DFT results

crystal, symmetry, method, remark, result
GeSb₃, "R3̄m, rhombohedral", MS0, doubtful: it relaxed to a cell whose proportions differ from the given one's by over 8%, volume 26.6 Å³/atom
MgCdZnS₃, "P1, triclinic", TASK, -, mean electron mass 0.29 m_e